Calculated properties

Task: estimate the r²SCAN+rVV10 result for an S atom (bonded to 2 O, and to Mo of the surface) of intact adsorbed SO2 on pristine Mo(110) (0.89 nm⁻² coverage) (remark: at best metastable, as a reacted form is lower).
Answer: r(S-O) 1.66 Å, adsorbate–substrate bond distance d(S–Mo) 2.41 Å and height relative to the topmost heavy atom of the surface before adsorption 2.1 Å

Q: What does r²SCAN+rVV10 give for an S atom (bonded to 2 O, and to O of the surface) of intact adsorbed SO2 on hydroxylated monoclinic HfO2(-111), with 2.3 terminal OH and 2.3 bridging OH per nm² (coverage 0.76 per nm²)?
A: The r(S-O) is 1.51 Å, the adsorbate–substrate bond distance d(S–O) is 1.65 Å and the height relative to the topmost heavy atom of the surface before adsorption is 0.6 Å.